First-principles data

baddeleyite-type HfO<sub>2</sub>, zirconium-vacancy pair (ZrHf–VO) by HSE06 hybrid DFT => complex binding energy for Zr<sub>Hf</sub>[0] + V<sub>O</sub>[2+] -> (Zr<sub>Hf</sub>-V<sub>O</sub>)[2+] (positive if bound) 0.03 eV, complex binding energy for Zr<sub>Hf</sub>[0] + V<sub>O</sub>[1+] -> (Zr<sub>Hf</sub>-V<sub>O</sub>)[1+] (positive if bound) 0.07 eV, complex binding energy for Zr<sub>Hf</sub>[0] + V<sub>O</sub>[0] -> (Zr<sub>Hf</sub>-V<sub>O</sub>)[0] (positive if bound) 0.07 eV, complex binding energy for Zr<sub>Hf</sub>[0] + V<sub>O</sub>[1-] -> (Zr<sub>Hf</sub>-V<sub>O</sub>)[1-] (positive if bound) 0.24 eV, complex binding energy for Zr<sub>Hf</sub>[1-] + V<sub>O</sub>[1-] -> (Zr<sub>Hf</sub>-V<sub>O</sub>)[2-] (positive if bound) 0.24 eV